Formula	Symmetry	System	Functional	Remark	Electron band mass [m_0]
monoclinic BaNa$_2$GeSSe$_3$	Cm	-1% biaxial strain in the (001) plane	LMBJ	-	0.62
monoclinic SnS$_2$O$_8$	C2/m	-	DFT (LDA)	-	0.73
rhombohedral Zn$_3$S$_2$Se	R3m	-	DFT-HSE06	-	0.18
SrCaMgH6	P3m1	-	HSEsol	doubtful	0.42